Calculated properties

compound  space group  system  theory  result
tetragonal beryllium cadmium lead arsenide BeCdPb₂As₄  I4̄  [110] axis strained uniaxially by -1.2%  r2SCAN  strain averaged over the two transverse directions 0.315 %
trigonal Co-Zn-Pb compound Co₃Zn₂Pb  P3̄m1  -  optPBE-vdW  volume per atom 14 Å3/atom